Formula  Symmetry  Case  Theory  Result
CS<sub>14</sub>  #166  at 0.5 GPa  TM  calculated E<sub>g</sub>^dir 2.747 eV
C6H2B2Cl2Se4  P-1  -1% biaxial strain in the (001) plane  r2SCAN+D3(BJ)  lattice parameter along the a axis 4.063 Å; b lattice parameter 7.234 Å; c 10.52 Å; D<sub>calc</sub> 2.641 g/cm^3; mean distance to the closest neighbouring atom 1.528 Å; shortest center-to-vertex distance in the Se coordination polyhedron 1.895 Å